DFT-PBEsol predicts that CaCd2HfSn4 in P4/mmm has a formation energy of -0.28 eV per atom.

DFT-r2SCAN gives stishovite (O2Si) (remark: doubtful: it includes the strain energy of another functional's geometry) a formation energy of -2.92 eV per atom. When O2Si (P42/mnm) is measured, the formation enthalpy is -874.4 kJ/mol (stishovite, 298 K).

MACE-MPA-0 (machine-learned potential) predicts that LuO7YZr2 in Imma has a formation energy of -3.57 eV per atom.

DFT (LDA) predicts that alpha-Ga2O3 has a formation energy of -2.13 eV per atom. Experiment gives Ga2O3 (β, monoclinic, C2/m) a formation enthalpy of -1089.1 kJ/mol.